First-principles data

Compound	Symmetry	System	Method	Result
BaRhPO6	P312	-	mBJ	net magnetic moment μ 0.2 μ_B/atom
SnGe4C	I-4m2	+1.5% biaxial strain in the (001) plane	PET-OMAD-S (machine-learned potential)	volume 21 Å3/atom